Computed values

Calculations on Cu5AgAl2 [P4/mmm, no. 123] with EAM (force field) yield a lowest optical phonon frequency at Γ (imaginary shown as negative) of 105.0 cm⁻¹.
With DFT (PBEsol), we obtain for ZnMg2BeS4 [P-42m, no. 111] a formation energy from the elements of -1.14 eV/atom.
Calculations on Cd4S3Te [Pm, no. 6] with TM yield a m_e* of 0.12 m0.
With DFT (PBEsol), we obtain for Co9TiTa2 [P-3m1, no. 164] ((0001) biaxial strain, ε = -3%) (remark: without LO-TO splitting) a maximum zone-center phonon frequency (no LO-TO splitting) of 337 cm⁻¹.
Calculations on IrCuS2 [P2_1/m, no. 11] with N12 (remark: doubtful) yield a m_e* of 0.36 m0.
With SCAN+rVV10, we obtain for fergusonite lutetium orthoniobate a theoretical E_g^dir of 4.125 eV.
With DFT (r2SCAN), we obtain for NbHfSc2O [P4/mmm, no. 123] a lattice constant a of 4.360 angstrom, a ρ_calc of 7.253 g/cm³ and a mean NN distance of 2.379 angstrom.
Calculations on Sn2HgZnAs4 [I-4, no. 82] with DFT (PBEsol) yield a bulk modulus K of 58 GPa.